* rhombohedral titanium lead oxide (Ti8PbO9) in R3m, #160, close pair: HSE06 (remark: doubtful: it includes the strain energy of another functional's geometry) interaction energy of the pair (negative for attraction) 0.005 eV
* platinum palladium telluride (Pt2PdTe6), (11-20)-oriented film, about 10 Å thick ({10-10} on the underlying hexagonal axes), with S for the outermost Te: PBEsol work function 5.5 eV